Computed values

| formula | space group | system | theory | remark | result |
|---|---|---|---|---|---|
| monoclinic InGaZnO4 | P2/m, no. 10 | hafnium incorporated on the indium sublattice paired with a gallium vacancy (HfIn–VGa), Ga and Zn ordered in rows, charge -1, spin 1/2, on the In site with 6 O at a mean 2.19 Å, about C1 symmetry, nucleus: O with 2 Ga at 1.90 to 1.91 Å and 1 Zn at 1.99 Å, 2.61 Å from the atom with the most spin | r2SCAN on HSE06 geometries | in a test radical the isotropic part was over 25% off the all-electron value | ¹⁷O isotropic hyperfine coupling constant -5.11 MHz; oxygen-17 anisotropic hyperfine constant b, defined by A∥ = a + 2b -6.83 MHz |
| gaseous Sc(OMe)⁺ | - | doublet, cation of: methoxoscandium | ωB97X-D3(BJ) | - | Hirshfeld charge of the scandium atom 1.15 e; Hirshfeld charge on the methoxy ligand -0.15 e; spin population (Hirshfeld) of the scandium atom 1.00; OCH3 group spin population (Hirshfeld) 0.00 |
| amorphous In-Zn oxide (In:Zn = 5:1) | - | In atom (neighbours O at 2.11, 2.14, 2.17, 2.17 and 2.30 Å; nearest metal Zn at 3.00 Å; 2.15 Å from the defect) at an O vacancy (charge +2; the missing O was bonded to 4 In; nearest metals In at 2.1 Å, In at 2.2 Å, In at 2.4 Å, In at 2.8 Å and In at 3.6 Å) | HSE06 on r2SCAN geometries | such values missed their lab check, which had only other elements; a learned potential made the glass | ¹¹⁵In NQCC (C_Q) 301 MHz; asymmetry parameter η of the electric field gradient tensor 0.64 |
| uncovered (111) face of rhodium | - | Si atom (bonded to 2 Cl, and to 3 Rh of the surface) of intact adsorbed SiCl2, θ = 1.01 nm⁻² | r2SCAN ΔSCF on r2SCAN+rVV10 geometries | not checked against measurements; at best metastable, as a reacted form is lower | E_B(Si 2p3/2) + Φ(adsorbate-free surface) − E_B(Si 2p3/2 of Si bonded to 2 Cl in gas-phase SiCl2) -3.80 eV; initial-state (IS) shift of the Si 2p3/2 core-electron binding energy from that of Si attached to 2 Cl in gaseous SiCl2, corrected by adding the adsorbate-free surface's work function -0.11 eV; Si 2p3/2 binding-energy shift due to final-state effects, relative to silicon bonded to 2 chlorine atoms in gaseous SiCl2, after adding the work function of the surface without adsorbates -3.69 eV |
| clean Si(001)-2x1, one subsurface Sn just under the site | - | reaction SiH2Cl2(g) → SiHCl2* + H* (dissociative adsorption) at the two atoms of one dimer (bare Si and bare Si), 2.36 nm² slab cell | RPBE//r2SCAN+rVV10 | r2SCAN+rVV10 missed its lab check on barriers | activation barrier relative to the adsorbed state 0.18 eV; saddle-point energy relative to the separated reactants 0.37 eV; energy barrier of the reverse step 1.92 eV; overall energy barrier (largest rise from any state to a later one) 0.37 eV |
| pristine monoclinic HfO2(-111) | - | one impact of a neutral 25 eV H atom, incident along the normal, on a line that passes 0.80 Å from O 1.2 Å below the top and 1.59 Å from Hf 1.2 Å below the top, slab at 0 K, at the moment of the greatest force on the projectile | PBEsol on r2SCAN geometries | not checked against measurements; one trajectory, not a mean | potential energy U, with U = 0 for the slab at rest and the projectile infinitely far away 8.47 eV |
| reaction TiCpCl* → TiCl* + (Cp)* on N/Ti-terminated TiN(100) | - | - | harmonic transition-state theory on optB88-vdW//rev-vdW-DF2 | the same calculation in rev-vdW-DF2 missed its lab check on barriers | log10(k_f/s⁻¹) at 200 °C -7.3; log10(k_f/s⁻¹) at 300 °C -3.5; log10(k_f/s⁻¹) at 400 °C -0.9; log10 of the backward rate constant in site⁻¹ s⁻¹ at 300 °C and unit coverages 11.2 |
| the reaction CH* → C* + H* on Si/Ti-terminated C54-TiSi2(131) (axes a < b < c) | - | - | RPBE//rev-vdW-DF2 | - | reaction barrier measured from the adsorbed reactant 1.56 eV |
| gas-phase reaction ZrF2Cl2 → ZrF2Cl + Cl | - | - | PBE0-D3(BJ) | not checked against measurements | enthalpy of bond dissociation at 298 K 483.7 kJ mol⁻¹; ΔS(298 K, 1 bar) for the reaction 138 J/(mol K) |
| the reaction C2* → 2 C* on Al-terminated θ-CuAl2(001) | - | - | harmonic transition-state theory on r2SCAN+rVV10//rev-vdW-DF2 | the same calculation in rev-vdW-DF2 missed its lab check on barriers; the saddle has no imaginary mode on a rigid slab | log10(k_f/s⁻¹) at 200 °C -8.1; log10(k_f/s⁻¹) at 300 °C -4.3; log10(k_f/s⁻¹) at 400 °C -1.7; log10 of the backward rate constant in site⁻¹ s⁻¹ at 300 °C and unit coverages -1.7 |
| free-standing (001) slab of polar orthorhombic (Pca21) Hf0.5Zr0.5O2 with 6 cation layers | - | polar axis c, Hf and Zr in alternate planes, at +1.5% biaxial strain, with 1 × (OH⁻ added on the positive face and H⁺ added on the negative face) per 27 Å² cell | r2SCAN+rVV10 | not checked against measurements | normal stress along the film's 5.11 Å in-plane cell edge for bulk material under identical strain (compression negative) 6.87 GPa; tension-positive in-plane stress of the strain-matched bulk at right angles to the 5.11 Å cell edge 6.54 GPa; unsigned in-plane shear stress of the strain-matched bulk in the direction of the 5.11 Å cell edge 0.04 GPa; in-plane surface stress τ in the direction of the 5.11 Å cell vector (positive in tension) 1.53 N/m; surface stress component perpendicular to the 5.11 Å axis (positive in tension) -0.57 N/m; absolute value of the shear surface stress τ_xy with x parallel to the 5.11 Å lattice vector 2.46 N/m |
| Cu substituting for Al at the metastable form of the coincidence interface of RuAl(110) with O-terminated α-quartz SiO2(0001) | - | Γ = 1/1.26 atoms/nm², 10:6 interface supercell, twisted by 0°, SiO2 lattice strained 1.1% and -1% | r2SCAN meta-GGA | not checked against measurements; an idealized interface, with no sites tried inside the SiO2; the partner has distorted; the clean interface may be only metastable; may not be fully relaxed; the host has moments that may be an artifact; the interface was relaxed in a higher electronic state; the conductor would break within itself first; the fracture surfaces are metastable; the bare oxygen-rich face may have a lower form | E_seg,FS (substitutional site in bulk RuAl, solute on the RuAl fracture surface, negative if favourable) -1.19 eV |
| gaseous CrOBr2 | - | name: dibromooxochromium | ωB97M-V//ωB97X-D3(BJ) | - | multiplicity of the most stable spin state 3 |
| hydroxylated anatase TiO2(001) with 4.7 terminal OH/nm² | - | reaction O-H* + AlMe3 → O-AlMe2* + CH4 (first ligand exchange), 1.28 nm² slab cell | HSE06-D3(BJ)//r2SCAN+rVV10 | r2SCAN+rVV10 missed its lab check on barriers; other bonds change too | ΔE‡_rev (adsorbed products) 1.29 eV |
| F loss from AsFCl⁺ to give AsCl⁺ in the gas phase | - | - | ωB97M-V//ωB97X-D3(BJ) | not checked against measurements | dissociation energy at 0 K 4.48 eV |
| reactant complex of the gas-phase insertion Pt(MeCp)(CH3)3 + SiH2 → Pt(SiH2CH3)(MeCp)(CH3)2 | - | spin singlet | ωB97X-D3(BJ) | - | ΔS with respect to the free reactants at 298 K and 1 bar -187.6 J/(mol K); Hirshfeld group charge Q of the atoms originating from the first reactant 0.24 e |
| gas-phase ion-pair formation e⁻ + MgCl(OSiMe3) → Mg(OSiMe3)⁺ (rearranged) + Cl⁻ + e⁻ | - | - | PBE0-D3(BJ)//ωB97X-D3(BJ) | not checked against measurements | thermochemical threshold at 0 K 8.20 eV |
| non-crystalline In–Ga–Zn oxide with [In]:[Ga]:[Zn] = 1:3:6 | - | O atom (neighbours Ga at 1.84 Å (which has 3 O), Ga at 1.85 Å (4 O), Zn at 1.96 Å (4 O); 3.06 Å from the defect) at an O vacancy (charge +1; the missing O was bonded to 2 Ga and 2 Zn; nearest metals Ga at 1.9 Å, Zn at 2.4 Å, Zn at 2.4 Å, Ga at 2.7 Å and Ga at 3.5 Å) | LAK on r2SCAN geometries | not checked against measurements; a learned potential made the glass; this form is never the stable one in HSE06 | ¹⁷O isotropic hfcc -42.3 MHz; ¹⁷O hyperfine tensor eigenvalue closest to zero -28.8 MHz; intermediate-magnitude principal component of the oxygen-17 hyperfine interaction -28.9 MHz; ¹⁷O hyperfine principal value (largest in magnitude) -69.4 MHz |
| cubic TaC | Fm-3m, no. 225 | random substitution of carbon by oxygen, C-site fraction 24%, overall site fraction 12.0/100 | DFT (PBEsol) | - | root-mean-square displacement of atoms from their ideal lattice positions 0.16 Å; largest principal strain against the perfect crystal at equal volume (in any cell, uncertain by up to 2 points) 0.5 % |
| gas-phase dissociation InCl3(thf)⁻ (in loosely held pieces) → InCl2(thf) + Cl⁻ | - | thf: tetrahydrofuran | ωB97M-V//ωB97X-D3(BJ) | not checked against measurements | dissociation energy at 0 K 1.96 eV |
| non-crystalline In–Ga–Zn oxide with [In]:[Ga]:[Zn] = 1:1:2 | - | Zn atom (bonded to 3 O; to 4 O without the defect; 1.65 Å from the defect) at an O vacancy (charge 0; the missing O was bonded to 2 In and 2 Zn; nearest metals Zn at 1.7 Å, In at 1.8 Å, In at 2.5 Å, Zn at 2.6 Å and Zn at 3.5 Å) | r2SCAN meta-GGA | such values missed their lab check; a learned potential made the glass | zinc-67 quadrupolar coupling C_Q -16.2 MHz; asymmetry parameter η of the electric field gradient tensor 0.26 |
| uncovered (111) face of In2O3 in its bixbyite form | - | C atom (in C3H9Si; bonded to 3 H and Si; one of 3 alike) of reacted SiMe3Cl (split into C3H9Si (on O) and Cl (on In)), θ = 0.56 nm⁻² | r2SCAN ΔSCF on r2SCAN+rVV10 geometries | not checked against measurements; other products may be lower | C 1s binding energy shift relative to C bonded to 3 H and one Si in gas-phase SiMe3Cl -1.40 eV; initial-state part of the C 1s shift (relative to C bonded to 3 H and Si in gaseous SiMe3Cl) -0.33 eV; final-state (screening) part of the C 1s shift (relative to C bonded to 3 H and Si in gaseous SiMe3Cl) -1.07 eV |
| anatase-type TiO2 with 2 substitutional N and 1 vacancy, all on the O sublattice, per 16-formula-unit cell | - | lowest-energy config. found, stress = 0, SG Pm, ideal anatase axes a ≤ b | r2SCAN+rVV10 | not checked against measurements | lattice constant a 3.755 Å; b-axis lattice constant 3.790 Å; c 9.690 Å; volume per formula unit 34.47 Å3; maximum angular distortion of the unit cell from 90° 0.1 ° |
| reaction [NiF(H2O)5]⁺(aq) ⇌ [NiF(OH)(H2O)4](aq) + H⁺(aq) | - | - | r2SCAN-D4/SMD//B3LYP-D4 with no outer waters and a literature proton hydration energy | the same calculation in ωB97M-V/SMD missed its lab check; the method's mean absolute error on like measurements is 4.0 log units | acid dissociation exponent at 25 °C 12.2 |
| Si0.5Ge0.5(100), with OH on each dimer's Si and H on its Ge, on alternate sides of the row, after replacing 2.4 OH per nm² by Cl | - | lateral cell area of 1.23 nm² | r2SCAN+rVV10 | one random arrangement of the alloy | mean QTAIM (Bader) atomic charge in the starting surface, surface Si subsequently bonded to 1 added Cl 1.08 e; mean net atomic charge (Bader) after modification, surface Si with 1 added Cl neighbors 0.84 e; ⟨d⟩ before modification (intact back bonds to Ge and Si, surface Si receiving 1 added Cl) 2.405 Å; average length of intact back bonds to Ge and Si after modification, for surface Si bonded to 1 added Cl 2.401 Å |
| bond scission in CH3O* yielding HCHO* + H* on Si-terminated HfSi(210) (axes chosen so that b < c < a) | - | - | rev-vdW-DF2 | not checked against measurements | energy of reaction with all species adsorbed separately 0.56 eV |
| near-interface oxygen vacancy in a-Al2O3/a-In3GaZn2O8 | - | a-In3GaZn2O8 side, 1.1 Å from interface 1, local coordination 1 Ga + 1 In + 1 Zn, Fermi level at the valence band maximum of a-In3GaZn2O8, O2 molecule reference | HISS | one site in one model; includes a wider rearrangement of the stack; not converged with the cell's size; not checked against measurements | formation energy (q = +1) 0.60 eV; formation energy (q = 0) 3.93 eV |
| Si-N bond breaking by H2O in the water-solvated Si(CH2SiH3)(OH)2-NHSiH3 cluster model of SiCN | - | 3 additional explicit water molecules, pure water, direct pathway without an adduct | ωB97M-V/SMD//B3LYP-D4 | this method missed its lab check; the change with temperature is unreliable; ωB97M-V's Si-N barriers are far below those from measured etch rates | Δ‡G at 80 °C (greatest increase from the reactants or any preceding local minimum) 103.9 kJ mol⁻¹; log10 of the Eyring rate constant per bond (s⁻¹) in pure water at 80 °C -2.5; Δ‡G at 160 °C (greatest increase from the reactants or any preceding local minimum) 118.3 kJ mol⁻¹; log10 of the Eyring rate constant per bond (s⁻¹) in pure water at 160 °C -1.3 |
| amorphous SiO2 between Mo(110) electrodes with 1.8 more O per nm² | - | Si atom (bonded to 2 O at 1.66 to 1.70 Å and 3 Mo at 2.63 to 2.80 Å; 3.3 Å from the defect's centre; 2.4 Å into the amorphous SiO2 from the electrode's outer plane) at Cl on O's site (2.0 Å into the amorphous SiO2 from the electrode's outer plane) in a stack | LAK ΔSCF on r2SCAN geometries | atoms' shifts narrowly missed their lab check; one small model of the interface; the stack has a lower, rebuilt form; includes a wider rearrangement of the stack; atoms move off their sites; the shift's zero is unsure by a few tenths of an eV; the frozen core made Si's shifts 12% too large in test molecules | Si 2p binding energy shift with respect to the average in defect-free amorphous SiO2 at 3–5.5 Å from the metal -3.23 eV |
| non-crystalline In–Ga–Zn oxide with [In]:[Ga]:[Zn] = 3:1:2 | - | H atom (neighbours Ga at 1.60 Å (which has 3 O), In at 2.26 Å (4 O); nearest O at 2.54 and 2.56 Å; H at 1.98 Å) at an O vacancy holding two H (charge +2; as one H on metal and a hydroxyl; the missing O was bonded to 2 In and 1 Ga; nearest metals Ga at 1.8 Å, In at 2.2 Å, In at 2.4 Å, Ga at 3.4 Å and Zn at 3.5 Å) | r2SCAN meta-GGA | such values missed their lab check, which had only other elements; a learned potential made the glass | C_Q(²H) 0.069 MHz; asymmetry parameter η of the electric field gradient tensor 0.18 |
| trigonal Ta2C | P-3m1, no. 164 | silver interstitial defect (Ag_i) | RPBE on r2SCAN geometries | not checked against measurements; a lower, disordered structure isn't counted | E_sol(Ag) vs. bulk Ag 8.11 eV |
| the gas-phase dissociative electron attachment e⁻ + MoCl5(SMe2) → MoCl5⁻ + Me2S | - | - | B2GP-PLYP-D3(BJ)//ωB97X-D3(BJ) | not checked against measurements | thermochemical threshold at 0 K -2.99 eV |